crystal	space group	case	method	remark	result
otherwise H-passivated Si(001)-2×1 surface	-	reaction SiH2Cl* + H* → SiH2* + HCl(g) (elimination from an adsorbed fragment; the group's Cl leaves with the other site's H, and its Si atom bonds to that site) at neighbouring atoms of two dimers in one row (Si-SiH2Cl and Si-H), cell cross-section 2.36 nm² parallel to the surface	ωB97M-V//r²SCAN+rVV10	not checked against measurements	reaction energy including product desorption 2.17 eV; pre-desorption reaction energy (to adsorbed products) 1.97 eV; E_des of the gaseous product 0.20 eV
MFM capacitor at V = 0 (film: Pca21 Hf0.5Zr0.5O2 (001), both electrodes: W (110))	-	8 cation planes thick, ordered alloy, bcc W strained to fit the film, abrupt single-domain model, polarization counted from cubic fluorite, with Ti in place of all the outermost cations at its top interface, polarized away from the top interface	PBEsol with a finer k-mesh on r²SCAN+rVV10 geometries	the same calculation in HSE06 missed its lab check	electron injection barrier at the electrode from which the polarization points away 1.54 eV; n-type Schottky barrier with polarisation pointing towards the interface 1.68 eV; hole SBH at the interface on the tail side of the polarization vector 2.53 eV; depth of the valence-band maximum below the electrode Fermi level (P toward the interface) 2.39 eV
the reaction BF* → B* + F* on Ru(0001)	-	-	RPBE//rev-vdW-DF2	-	reaction barrier measured from the adsorbed reactant 2.09 eV
dissociation C6H6O3 ⇌ C6H5O3⁻ + H⁺ in water	-	ligand, in any protonation state: maltolate	r²SCAN-D4/SMD//B3LYP-D4 with 12 explicit outer waters	the method's mean absolute error on like measurements is 2.0 log units	dissociation constant (pKa, 25 °C) 4.7
alpha-Al2O3	R-3c	Cl on O's site next to a vacancy of O, in its lowest form at each charge	DFT-HSE06	the supercell may bias an open shell's anisotropy; not checked against measurements	lowest eigenvalue of the elastic dipole tensor in charge state 0 (positive for lattice expansion) 16.3 eV; intermediate eigenvalue of the elastic dipole tensor in charge state 0 (positive for lattice expansion) 24.3 eV; highest principal component of the elastic dipole tensor, P_max (charge state 0, positive for expansion of the host) 26.2 eV
NiAl(110) with 1.1 F per nm² on its terrace	-	etch step *NiF + *F → NiF2(g) (the Ni is an adatom, and takes F from the terrace), 0.92 nm² cell	r²SCAN+rVV10	the open-shell product is less sure	ΔZPE of reaction with the products at infinite separation -0.02 eV
gaseous IrCl2Br	-	name: bromodichloroiridium	binary-encounter-Bethe (BEB) theory on Hartree-Fock orbitals with an ωB97M-V threshold	not checked against measurements; Hartree-Fock's electronic state may differ from DFT's	electron collisional ionisation rate coefficient in a Maxwellian plasma with kT_e = 2 eV 2.5e-16 m³/s; electron collisional ionisation rate coefficient in a Maxwellian plasma with kT_e = 3 eV 2.4e-15 m³/s; electron collisional ionisation rate coefficient in a Maxwellian plasma with kT_e = 5 eV 1.8e-14 m³/s; electron collisional ionisation rate coefficient in a Maxwellian plasma with kT_e = 10 eV 9.7e-14 m³/s
single Ti atom on unsupported 1H-phase MoS2 monolayer with one substitutional O at an upper-face S site	-	adsorbed state for incidence from below	r²SCAN+rVV10	this method missed its lab check	Δz from the sheet mid-plane (positive upward) -2.98 Å
pseudomorphic Al film on Pd(100)	-	2 atomic layers	r²SCAN+rVV10	the slab's magnetism may be an artefact	work function Φ 4.66 eV; nearest-neighbour distance between first-layer atoms and substrate Pd atoms 2.55 Å; first-layer Bader charge per atom 1.25 e; magnitude of the topmost atomic layer's Hirshfeld magnetic moment per atom (spin only) 0.00 μB
Rh	Fm-3m	interstitial He at the intrinsic stacking fault on (111)	PBEsol on r²SCAN geometries	not checked against measurements	minimum segregation energy over the fault sites (E_seg < 0 when bound) -0.147 eV
amorphous 2:1:2 indium-gallium-zinc oxide	-	O atom (neighbours Ga at 1.92 Å (which has 5 O), Ga at 2.05 Å (5 O), In at 2.40 Å (7 O), In at 2.44 Å (6 O)), quenched structure 1, no defects, broadening of 1 eV, energy axis shifted so the ZnO peak matches experiment	r²SCAN with a full core hole	not checked against measurements; a learned potential made the glass	O K-edge absorption cross section at the 1st of 2 peaks 1.16 Mb; X-ray absorption cross-section σ at the 2nd of 2 O K-edge peaks 0.93 Mb
dissociation of SbF4 into SbF3 and F in the gas phase	-	-	ωB97M-V//ωB97X-D3(BJ)	not checked against measurements	0 K bond dissociation energy 1.63 eV
Si0.5Ge0.5(100)-(2×1), with one Cl on each dimer atom	-	etch step (*Si)SiCl3 → *SiCl + SiCl2(g) (SiCl2 leaving; once the site has reacted with 2 Cl2), simulation cell with a 1.22 nm² cross-section parallel to the surface	rev-vdW-DF2//r²SCAN+rVV10	r2SCAN+rVV10 missed its lab check on barriers; a better way to the gas may need less; includes the strain of a crowded layer; one random arrangement of the alloy	overall activation energy with desorption included, taken as the largest climb from any state to a later one 0.73 eV
gaseous Si(nBu)Cl2	-	name: butyldichlorosilicon	binary-encounter-Bethe (BEB) theory on Hartree-Fock orbitals with an ωB97M-V threshold	not checked against measurements	total electron-impact ionization cross section at 70 eV 19.4 Å²; total electron-impact ionization cross section at 100 eV 18.7 Å²; total electron-impact ionization cross section at 200 eV 14.6 Å²; total electron-impact ionization cross section at 500 eV 8.40 Å²; total electron-impact ionization cross section at 1000 eV 5.05 Å²
gaseous InH2(OH)⁻	-	doublet, anion of: dihydrido(hydroxo)indium	ωB97X-D3(BJ)	-	shortest distance from the central indium atom to a ligand hydrogen atom 1.784 Å; maximum In–H distance (central atom to ligand) 1.800 Å; In-O internuclear distance 2.096 Å; angle subtended at In by two H atoms 114 degrees; smallest hydrogen–indium–oxygen angle 105 degrees; maximum H-In-O angle 106 degrees
bare, unpassivated (100) TiN	-	N atom (bonded to 2 C and Zr, and to Ti of the surface; N-C 1.46 Å, N-Zr 2.20 Å, N-surface Ti 2.27 Å) of intact adsorbed ZrCp(NMe2)3, coverage 0.86 × 10¹⁴ cm⁻²	r²SCAN ΔSCF on r²SCAN+rVV10 geometries	not checked against measurements	ΔE_B(N 1s) relative to N bound to 2 C and Zr in CpZr(NMe2)3 vapor, vacuum-referenced by adding the adsorbate-free surface's work function -0.90 eV; initial-state part of the N 1s shift (relative to N bonded to 2 C and Zr in gaseous ZrCp(NMe2)3, after adding the adsorbate-free surface's work function) 1.06 eV; final-state (screening) part of the N 1s shift (relative to N bonded to 2 C and Zr in gaseous ZrCp(NMe2)3, after adding the adsorbate-free surface's work function) -1.96 eV